Computed values

| compound | space group | case | theory | result |
|---|---|---|---|---|
| VIr3 (0001) surface | P6_3/mmc | 4.3-Å-thick slab | PBEsol+DMFT | highest long-lived on-site d-electron moment in the paramagnetic (PM) phase 0.259 Bohr magnetons; maximum instantaneous local moment of a d shell 1.870 Bohr magnetons; ratio of the quasiparticle effective mass to the band mass 1.100 |
| ScWN3 | P21/m | (001) surface, 7.5 Å film | HSE06 | average nearest-neighbor distance 1.910 Å; film thickness t from the outermost nuclear positions 5.791 Å; minimum atomic pair distance r_min 1.801 Å |
| Ir3Si | I4/mcm | In_Ir center (13-fold site), 1-in-24 replacement | r2SCAN | substitution energy 1.20 eV |
| V4AuSiC2 | P-6m2 | C_Si^0 center, periodic cell with 32 atoms | rMS-RPBEl | average DOS within approximately ±0.4 eV of the Fermi level 0.655 states/eV per atom |
| BaMgPt2Zn | I-4m2 | - | HSEsol | average DOS within approximately ±0.4 eV of the Fermi level 0.284 states/eV per atom |
| Ni3Cu (010) surface | C2/m | 4.9-Å-thick slab | HISS | calculated band gap 0.00 eV |
| Fe7Co2 | P-3m1 | Al_Fe center (next to 4 Co and 4 Fe), 1-in-28 replacement | PBEsol | average DOS within approximately ±0.4 eV of the Fermi level 0.746 states/eV per atom; spin polarization near the Fermi level 8.24 %; M_tot per cell 77.67 Bohr magnetons; largest on-site spin moment 2.566 Bohr magnetons |
| RhCu (110) surface | I4_1/amd | 11.7-Å-thick slab | SevenNet-l3i5 (machine-learned potential) | surface energy σ 1.72 J/m2 |
| VPdAu (110) surface | I4mm | 3.9-Å-thick slab | LDA | work function Φ 4.80 eV |
| Y5Zn2Bi | I4/mcm | Zr_Y center (14-fold site), 1-in-20 replacement | HSE12 | average DOS within approximately ±0.4 eV of the Fermi level 0.544 states/eV per atom |
| ordered Si0.5Ge0.5S2 | I4_1/a | - | vdW-DF | bulk modulus 29 GPa |
| ordered Sb2S0.5Se0.5Te2 | Cm | - | rev-vdW-DF2 | cell volume per atom 30.1 Å³/atom |